As2SeS2 in R-3m
functional: HSE06+D3
calculated band gap: 1.18 eV
experimental value: As2SeS2 (amorphous): optical gap = 1.79 eV (298 K, photon energy where absorption coefficient is about 8 cm-1, optical transmission)